Computed values

Within transition-state theory on r2SCAN+rVV10, bis(ethylcyclopentadienyl)ruthenium adsorbed on a full inhibitor layer of hexafluoroacetylacetone (enol) (bound by Hhfac → C5HO2F6* + ½ H2; 2.7 per nm²), less one molecule per cell, on bare Cu(111) (1.48 nm² cell, gas at 10 Pa) (remark: not checked against measurements; the inhibitors move aside, over an unknown barrier; with estimated vibrations) is found to have a log10 of the equilibrium fractional coverage by the intact molecule, ignoring reactions (250 °C) of -1.4.